Calculated properties

[transition-state theory on ωB97M-V//PBE0-D3(BJ)] gas-phase reaction MoCp(allyl)(CO)2 + H2 → MoCpH(CO)2 + propene (remark: not checked against measurements; oxidative addition wasn't searched): common logarithm of the pseudo-unimolecular rate constant in s⁻¹ at 200 °C with the co-reactant at 100 Pa = -19.3, common logarithm of the pseudo-unimolecular rate constant in s⁻¹ at 300 °C with the co-reactant at 100 Pa = -15.2, common logarithm of the pseudo-unimolecular rate constant in s⁻¹ at 400 °C with the co-reactant at 100 Pa = -12.3
[transition-state theory on ωB97M(2)//PBE0-D3(BJ)] gas-phase reaction Hf(OtBu)4 + H2O → Hf(OH)(OtBu)3 + tBuOH (remark: not checked against measurements; the saddle lies below the separated products; the reactants first form a complex; the barrier from the reactants' complex may be much higher): common logarithm of the pseudo-unimolecular rate constant in s⁻¹ at 200 °C with the co-reactant at 100 Pa = 0.4, common logarithm of the pseudo-unimolecular rate constant in s⁻¹ at 300 °C with the co-reactant at 100 Pa = 0.3, common logarithm of the pseudo-unimolecular rate constant in s⁻¹ at 400 °C with the co-reactant at 100 Pa = 0.2
[transition-state theory on PBE0-D3(BJ)] the gas-phase reaction CoCl2(tmeda) + SiH4 → CoHCl(tmeda) + SiH3Cl, tmeda: tetramethylethylenediamine (remark: not checked against measurements; oxidative addition wasn't searched): common logarithm of the pseudo-unimolecular rate constant in s⁻¹ at 200 °C with the co-reactant at 100 Pa = -9.2, common logarithm of the pseudo-unimolecular rate constant in s⁻¹ at 300 °C with the co-reactant at 100 Pa = -7.3, common logarithm of the pseudo-unimolecular rate constant in s⁻¹ at 400 °C with the co-reactant at 100 Pa = -5.9
[transition-state theory on ωB97M-V//PBE0-D3(BJ)] the gas-phase reaction ZrCp2Cl2 + H2O → ZrCpCl2(OH) + CpH (remark: not checked against measurements; the barrier from the reactants' complex may be much higher): common logarithm of the pseudo-unimolecular rate constant in s⁻¹ at 200 °C with the co-reactant at 100 Pa = -8.0, common logarithm of the pseudo-unimolecular rate constant in s⁻¹ at 300 °C with the co-reactant at 100 Pa = -6.2, common logarithm of the pseudo-unimolecular rate constant in s⁻¹ at 400 °C with the co-reactant at 100 Pa = -4.8
[transition-state theory on PBE0-D3(BJ)] gas-phase reaction Ru(EtCp)Me(CO)2 + NH3 → RuMe(NH2)(CO)2 + EtCpH (remark: not checked against measurements; the saddle lies below the separated products; the barrier from the reactants' complex may be much higher): common logarithm of the pseudo-unimolecular rate constant in s⁻¹ at 200 °C with the co-reactant at 100 Pa = -14.4, common logarithm of the pseudo-unimolecular rate constant in s⁻¹ at 300 °C with the co-reactant at 100 Pa = -11.6, common logarithm of the pseudo-unimolecular rate constant in s⁻¹ at 400 °C with the co-reactant at 100 Pa = -9.6
[transition-state theory on CCSD(T)//PBE0-D3(BJ)] gas-phase reaction Pt(acac)2 + H2 → PtH(acac) + Hacac, acac: acetylacetonato (remark: not checked against measurements; the saddle lies below the separated products; oxidative addition wasn't searched): common logarithm of the pseudo-unimolecular rate constant in s⁻¹ at 200 °C with the co-reactant at 100 Pa = -10.5, common logarithm of the pseudo-unimolecular rate constant in s⁻¹ at 300 °C with the co-reactant at 100 Pa = -7.6, common logarithm of the pseudo-unimolecular rate constant in s⁻¹ at 400 °C with the co-reactant at 100 Pa = -5.6
[transition-state theory on CCSD(T)//PBE0-D3(BJ)] gas-phase reaction SiH3(NiPr2) + H2O → SiH2(NiPr2)(OH) + H2 (remark: not checked against measurements; the barrier from the reactants' complex may be much higher): common logarithm of the pseudo-unimolecular rate constant in s⁻¹ at 200 °C with the co-reactant at 100 Pa = -14.0, common logarithm of the pseudo-unimolecular rate constant in s⁻¹ at 300 °C with the co-reactant at 100 Pa = -11.3, common logarithm of the pseudo-unimolecular rate constant in s⁻¹ at 400 °C with the co-reactant at 100 Pa = -9.4
[transition-state theory on PBE0-D3(BJ)] gas-phase reaction Ag(Me-amd) + H2O → Ag(OH) + HMe-amd, Me-amd: N,N'-dimethylacetamidinato (remark: not checked against measurements; the saddle lies below the separated products; the reactants first form a complex; the barrier from the reactants' complex may be much higher): common logarithm of the pseudo-unimolecular rate constant in s⁻¹ at 200 °C with the co-reactant at 100 Pa = 2.2, common logarithm of the pseudo-unimolecular rate constant in s⁻¹ at 300 °C with the co-reactant at 100 Pa = 3.1, common logarithm of the pseudo-unimolecular rate constant in s⁻¹ at 400 °C with the co-reactant at 100 Pa = 3.8
[transition-state theory on ωB97M(2)//PBE0-D3(BJ)] gas-phase reaction SiMe2(OMe)2 + HF → SiMe2F(OMe) + MeOH (remark: not checked against measurements; the barrier from the reactants' complex may be much higher): common logarithm of the pseudo-unimolecular rate constant in s⁻¹ at 200 °C with the co-reactant at 100 Pa = -4.3, common logarithm of the pseudo-unimolecular rate constant in s⁻¹ at 300 °C with the co-reactant at 100 Pa = -3.1, common logarithm of the pseudo-unimolecular rate constant in s⁻¹ at 400 °C with the co-reactant at 100 Pa = -2.3
[transition-state theory on PBE0-D3(BJ)] the gas-phase reaction In(OMe)3 + NH3 → In(NH2)(OMe)2 + MeOH (remark: not checked against measurements; the saddle lies below the separated products; the reactants first form a complex; the barrier from the reactants' complex may be much higher; at the collision or kT/h limit): common logarithm of the pseudo-unimolecular rate constant in s⁻¹ at 200 °C with the co-reactant at 100 Pa = 7.0
[transition-state theory on ωB97M-V//PBE0-D3(BJ)] gas-phase reaction SnMe4 + HF → SnMe3F + CH4 (remark: not checked against measurements; the barrier from the reactants' complex may be much higher): common logarithm of the pseudo-unimolecular rate constant in s⁻¹ at 200 °C with the co-reactant at 100 Pa = -6.0, common logarithm of the pseudo-unimolecular rate constant in s⁻¹ at 300 °C with the co-reactant at 100 Pa = -4.4, common logarithm of the pseudo-unimolecular rate constant in s⁻¹ at 400 °C with the co-reactant at 100 Pa = -3.2
[transition-state theory on PBE0-D3(BJ)] the gas-phase reaction AlEt2Cl + H2O → AlEtCl(OH) + C2H6 (remark: not checked against measurements; the reactants first form a complex; the barrier from the reactants' complex may be much higher): common logarithm of the pseudo-unimolecular rate constant in s⁻¹ at 200 °C with the co-reactant at 100 Pa = 4.5, common logarithm of the pseudo-unimolecular rate constant in s⁻¹ at 300 °C with the co-reactant at 100 Pa = 4.1, common logarithm of the pseudo-unimolecular rate constant in s⁻¹ at 400 °C with the co-reactant at 100 Pa = 3.9
[transition-state theory on r2SCAN-D4//PBE0-D3(BJ)] gas-phase reaction PMe3 + H2O → PMe2(OH) + CH4 (remark: not checked against measurements; the barrier from the reactants' complex may be much higher): common logarithm of the pseudo-unimolecular rate constant in s⁻¹ at 200 °C with the co-reactant at 100 Pa = -27.5, common logarithm of the pseudo-unimolecular rate constant in s⁻¹ at 300 °C with the co-reactant at 100 Pa = -22.2, common logarithm of the pseudo-unimolecular rate constant in s⁻¹ at 400 °C with the co-reactant at 100 Pa = -18.4
[transition-state theory on PBE0-D3(BJ)] gas-phase reaction Al(iBu)3 + NH3 → Al(iBu)2(NH2) + isobutane (remark: not checked against measurements; the barrier from the reactants' complex may be much higher): common logarithm of the pseudo-unimolecular rate constant in s⁻¹ at 200 °C with the co-reactant at 100 Pa = 1.5, common logarithm of the pseudo-unimolecular rate constant in s⁻¹ at 300 °C with the co-reactant at 100 Pa = 1.7, common logarithm of the pseudo-unimolecular rate constant in s⁻¹ at 400 °C with the co-reactant at 100 Pa = 1.9
[transition-state theory on ωB97M(2)//PBE0-D3(BJ)] the gas-phase reaction Ga(OMe)3 + H2S → Ga(OMe)2(SH) + MeOH (remark: not checked against measurements; the reactants first form a complex; the barrier from the reactants' complex may be much higher): common logarithm of the pseudo-unimolecular rate constant in s⁻¹ at 200 °C with the co-reactant at 100 Pa = 3.7, common logarithm of the pseudo-unimolecular rate constant in s⁻¹ at 300 °C with the co-reactant at 100 Pa = 3.4, common logarithm of the pseudo-unimolecular rate constant in s⁻¹ at 400 °C with the co-reactant at 100 Pa = 3.3
[transition-state theory on r2SCAN-D4//PBE0-D3(BJ)] gas-phase reaction P(OMe)3 + NH3 → P(NH2)(OMe)2 + MeOH (remark: not checked against measurements; the barrier from the reactants' complex may be much higher): common logarithm of the pseudo-unimolecular rate constant in s⁻¹ at 200 °C with the co-reactant at 100 Pa = -18.1, common logarithm of the pseudo-unimolecular rate constant in s⁻¹ at 300 °C with the co-reactant at 100 Pa = -14.6, common logarithm of the pseudo-unimolecular rate constant in s⁻¹ at 400 °C with the co-reactant at 100 Pa = -12.1